Simulation summary

ordered In0.2Ga0.8N [Cm], pressurized to 6 GPa / r2SCAN / V/N 11.8 Å^3/atom
Mn2IrCo2PdAl2 [Imma] / SCAN+rVV10 / mean density of states in a window of roughly ±0.4 eV centred on EF 0.414 states/eV per atom / spin polarization ratio near the Fermi energy 23.31 % / maximum atom-resolved spin moment 3.490 μB
ordered Cd0.5Zn0.5O [I41/amd], pressurized to 5 GPa / PBEsol / mean density of states in a window of roughly ±0.2 eV centred on EF 0.098 states/eV per atom
Mg8Al [I4/mmm] / LDA / formation energy from the elements 0.01 eV per atom
TaPt3 [Pmmn], using the TaAu3 cell parameters / r2SCAN / mean density of states in a window of roughly ±0.4 eV centred on EF 0.587 states/eV per atom
Cd3STe2 [Imm2] / r2SCAN / V/N 31.7 Å^3/atom
TaPd [P4/nmm], -1% uniaxial strain along [100] / EAM (force field) / strain energy 0.277 meV per atom / longitudinal stress in uniaxial tension (+) or compression (−) -0.525 GPa
Sc5Cu4Al [P4/mmm] / r2SCAN / formation energy from the elements -0.33 eV per atom
Sc5MnPd4 [P4/mmm] / SevenNet-l3i5 (machine-learned potential) / elastic modulus C44 26.18 GPa / ν (Hill average) 0.399 / speed of sound (longitudinal, polycrystalline) 4.596 km s⁻¹ / isotropic aggregate VS 1.887 km s⁻¹ / θD^el 243.2 K
Mn2CoGa3 [P4/mmm] / PET-OMat-S (machine-learned potential) / Hill shear modulus 66.06 GPa / aggregate Young's modulus Y (VRH) 167.0 GPa / elastic modulus C11 229.4 GPa / elastic modulus C12 52.08 GPa / elastic modulus C13 87.60 GPa / elastic modulus C33 155.6 GPa
ordered Cd0.25Mg0.5Zn0.25Te [Pmm2] / AM05 / calculated smallest valence-to-conduction band gap at the same k-point 1.499 eV
Pt2Se3 [R-3m], (0001) in-plane biaxial strain of -2% / r2SCAN+D3(BJ) / V/N 20.0 Å^3/atom